DFT results

At the r2SCAN meta-GGA level, PbNaCs4NS3 (P1, No. 1) shows a calculated smallest direct gap of 1.20 eV.
According to r2SCAN meta-GGA, WBe3ZnN4 (R3m, No. 160) has a magnetic moment per atom of 0.00 μB/atom.
According to r²SCAN+rVV10, InAlNbSe5 (P1) has a heat of formation of -0.83 eV atom⁻¹.
At the r2SCAN meta-GGA level, the (10-2) surface of TiTaS6 (P-1) shows a surface energy per unit area of 0.18 J/m^2.
According to r2SCAN meta-GGA, Ni4Co3MnB4 (P-3m1, No. 164) (remark: the magnetic order is undecided) has a highest magnetic moment on any atom of 3.54 Bohr magnetons, a volume magnetization μ_0M of 0.34 T, a spin polarization ratio at the Fermi energy (absolute value) of 7 % and an energy advantage of parallel spin alignment over the best alternative arrangement of 1 meV per magnetic atom.
According to r2SCAN meta-GGA, BaMo2Te4 (P-1) has a magnetic moment per atom of 0.00 μB/atom.
According to r2SCAN meta-GGA, the AlMnTa(112) surface (Imma, No. 74) has a surface energy per unit area of 2.39 J/m^2.
According to r2SCAN meta-GGA, the (11-20) surface of Y2Mn3Ni (R-3m) has a surface energy per unit area of 1.39 J/m^2.
At the DFT (PBEsol) level, ZnCo (Pnma, No. 62) shows a highest magnetic moment on any atom of 1.31 Bohr magnetons, a volume magnetization μ_0M of 0.63 T, a spin polarization ratio at the Fermi energy (absolute value) of 66 % and an energy advantage of parallel spin alignment over the best alternative arrangement of 41 meV per magnetic atom.
At the r²SCAN+rVV10 level, AgRu2P3 (Pmn2_1, No. 31) shows a calculated density of 7.23 g/cc, an energy relative to competing phases of 291 meV per atom, a cohesive energy of 4.81 eV atom⁻¹ and a DOS at E_F of 0.40 per eV per atom.
At the G0W0 with spin-orbit coupling level, HgAg2SiTeS3 (Cm, No. 8) shows a calculated bandgap of 1.20 eV.
According to r2SCAN meta-GGA, Al6Fe4MnCd4S20 (C2, No. 5) has a magnetic moment per atom of 0.14 μB/atom.